Crystal & System & Theory & eQV_zz/h at the ¹⁷O nucleus [MHz] & Voronoi spin population of the atom [electrons] \\
\hline
monoclinic gallium sesquioxide & complex of substitutional Zn on the Ga site and substitutional Cl on the O site, charge +1, spin 1/2, on the Ga site with 4 O at a mean 1.84 Å and the O site with 3 Ga at a mean 1.91 Å, about C1 symmetry, nucleus: O with 3 Ga at 1.88 to 2.08 Å, 2.34 Å from the atom with the most spin & r2SCAN on HSE06 geometries & -0.99 & 0.321 \\